Simulation summary

r2SCAN+rVV10 run on (2×2) reconstruction of clean InP(111)A, reaction GaCl3(g) → GaCl2* + Cl* (dissociative adsorption; GaCl2 goes to the P atom and Cl to the In atom) at two bonded surface atoms (bare In and bare P), periodic surface cell, 1.80 nm² finished: Ga-P distance at the transition state (a bond that the reaction forms) = 2.34 Å, Cl-In distance at the transition state (a bond that the reaction forms) = 2.60 Å, Ga-Cl distance at the transition state (a bond that the reaction breaks) = 2.48 Å, lower bound on the transition state's imaginary frequency = 42 cm-1